{"formula": "atomic H adsorbed on Si-terminated MnP-type RhSi(011) (axes b < a < c) precovered with 8.8 CH3 per nm²", "case": "slab area 1.58 × 10⁻¹⁴ cm² per cell", "xc": "rev-vdW-DF2", "remark": "the layer has a lower arrangement that the search missed; the search may have missed a lower arrangement of the layer", "shortest bond from adsorbate H to surface Rh [Å]": 1.61}